First-principles data

| Crystal | Case | Method | Remark | Result |
|---|---|---|---|---|
| Cu(111) (clean surface) | (2,4-dimethylpentadienyl)(ethylcyclopentadienyl)ruthenium adsorbed on a full inhibitor layer of butanethiol (bound by BuSH → C4H9S* + ½ H2; 6.1 per nm²), less one molecule per cell,, slab cell with a surface area of 1.48 nm² | optB88-vdW//r2SCAN+rVV10 | not checked against measurements | molecular adsorption energy (negative if bound) -0.84 eV |
| Ru(0001) (clean surface) | bis(ethylcyclopentadienyl)ruthenium adsorbed on a full inhibitor layer of p-toluidine (bound by toluidine → C7H8N* + ½ H2; 1.9 per nm²), surface cell area 1.57 nm², p = 10 Pa | transition-state theory on rev-vdW-DF2//r2SCAN+rVV10 | not checked against measurements; with estimated vibrations | common logarithm of the fraction of sites occupied by the intact molecule at equilibrium at 250 °C, disregarding reactions -8.0 |
| hydroxylated monoclinic HfO2(-111), with 2.3 terminal OH and 2.3 bridging OH per nm² | reaction O-H* + HfCl4 → O-HfCl3* + HCl at a full inhibitor layer of butanethiol (bound by BuSH + OH* → C4H9S* + H2O; 3.8 per nm²), 1.31 nm² cell | rev-vdW-DF2//r2SCAN+rVV10 | not checked against measurements; from a constrained structure, not a true saddle; the true top may be higher | ETS − E(separated reactants) 0.72 eV; activation energy Ea referenced to the adsorbed state 1.54 eV; change in transition-state energy due to the inhibitor (inhibited − uninhibited, most favorable site on each) 2.69 eV |
| amorphous SiO₂ with 4.1×10¹⁴ OH/cm² | reaction O-H* + AlH3(NMe3) → O-AlH2(NMe3)* + H2 (AlH3(NMe3) = trihydrido(trimethylamine)aluminium), surface cell area 1.45 nm², p = 10 Pa | transition-state theory on optB88-vdW//r2SCAN+rVV10 | not checked against measurements; one patch of a glass that a learned potential made; the slab has a lower form | kB T² d ln k_des/dT for the gaseous product at 250 °C 0.01 eV; log10 of the desorption rate constant of the gaseous product in s⁻¹ at 250 °C 12.4 |
| TiN(100) (clean surface) | HfCl4 adsorbed on a full inhibitor layer of aniline (bound by aniline → C6H6N* + ½ H2; 4.5 per nm²), less one molecule per cell,, slab cell with a surface area of 1.78 nm² | transition-state theory on rev-vdW-DF2//r2SCAN+rVV10 | not checked against measurements; with estimated vibrations | log10 of the rate coefficient for molecular desorption in s⁻¹ at 150 °C 12.4 |
| W(110) (clean surface) | reaction Hf(NMe2)4 → C8H23HfN4* + H* (by C-H scission; Hf(NMe2)4 = tetrakis(dimethylamido)hafnium) at a full inhibitor layer of pentanenitrile (bound by BuCN → C5H8N* + ½ H2; 2.7 per nm²), surface cell area 1.48 nm², p = 10 Pa | transition-state theory on rev-vdW-DF2//r2SCAN+rVV10 | not checked against measurements; with estimated vibrations | Arrhenius activation energy of the reaction from the adsorbed state at 250 °C 0.92 eV; decadic logarithm of the rate coefficient in s⁻¹ for reaction out of the adsorbed state at 250 °C -0.4; log10 of the reactive sticking coefficient at 250 °C -13.1 |
| β-Si₃N₄(0001) with 6.0 × 10¹⁴ cm⁻² OH and 6.0 × 10¹⁴ cm⁻² NH | (benzene)(1,3-cyclohexadiene)ruthenium adsorbed, slab cell with a surface area of 1.50 nm² | transition-state theory on r2SCAN+rVV10 | not checked against measurements; the slab has a lower form | Arrhenius activation energy for molecular desorption (250 °C) 0.65 eV; lg(A/s⁻¹) for desorption of the undissociated molecule, T = 250 °C 18.1; log10 of the rate coefficient for molecular desorption in s⁻¹ at 150 °C 10.3; log10 of the rate coefficient for molecular desorption in s⁻¹ at 250 °C 11.8; log10 of the rate coefficient for molecular desorption in s⁻¹ at 350 °C 12.8 |
| native cobalt oxide, modelled as wurtzite CoO(0001) with 5.7 bridging OH/nm² | reaction [C4H9O3P]H* + HfCl4 → [C4H9O3P]HfCl3* + HCl at a full inhibitor layer of butylphosphonic acid (bound by BuPO3H2 → PC4H10O3* + H*; 2.8 per nm²), surface cell area 1.40 nm², p = 10 Pa | transition-state theory on HSE06-D3(BJ)//r2SCAN+rVV10 | not checked against measurements; a chelated product may be lower; from a constrained structure, not a true saddle; the rate leaves out the wait in a deeper state, so may be far too fast; the top is only an upper limit; the top may be a constrained point on the way into the layer; with estimated vibrations | decadic logarithm of the reverse reaction rate constant, k in s⁻¹, at 250 °C 3.5 |